The reaction F* + MoO2Cl2 → MoO2FCl2* (bound by one of its O in the place of that F) on amorphous HfO2 with 6.7 F per nm² (1.19 nm² cell) was studied in ωB97M-V//r2SCAN+rVV10 (remark: r2SCAN+rVV10 missed its lab check on barriers; a lower path may exist; one patch of a glass that a learned potential made; the slab has a lower form), where its E_TS relative to the separated reactants equals -0.23 eV.